{"formula": "Sr2(HSO4)2(SO4)", "sg": "C2/c", "xc": "DD-r2SCANH with spin-orbit coupling", "excess of the least direct gap over the band gap by DD-r2SCANH [eV]": 0.10}
{"formula": "PbPtF6 (lead platinum fluoride)", "sg": "R-3, no. 148", "xc": "DD-r2SCANH with spin-orbit coupling", "excess of the least direct gap over the band gap by DD-r2SCANH [eV]": 0.32}
{"formula": "NaLi2AlF6", "sg": "R3", "xc": "DD-r2SCANH", "excess of the least direct gap over the band gap by DD-r2SCANH [eV]": 0.03}
{"formula": "BaMg2F6", "sg": "Fd-3m", "xc": "DD-r2SCANH with spin-orbit coupling", "excess of the least direct gap over the band gap by DD-r2SCANH [eV]": 0.14}
{"formula": "Na5VO4(SO4)", "sg": "P21, no. 4", "xc": "DD-r2SCANH", "excess of the least direct gap over the band gap by DD-r2SCANH [eV]": 0.02}
{"formula": "BiOI", "sg": "I4/mmm", "xc": "DD-r2SCANH with spin-orbit coupling", "excess of the least direct gap over the band gap by DD-r2SCANH [eV]": 0.18}
{"formula": "anti-Ruddlesden-Popper Sr4Sb2O", "xc": "DD-r2SCANH with spin-orbit coupling", "excess of the least direct gap over the band gap by DD-r2SCANH [eV]": 0.14}
{"formula": "CaTa2O6", "sg": "Pnma", "xc": "DD-r2SCANH with spin-orbit coupling", "excess of the least direct gap over the band gap by DD-r2SCANH [eV]": 0.00}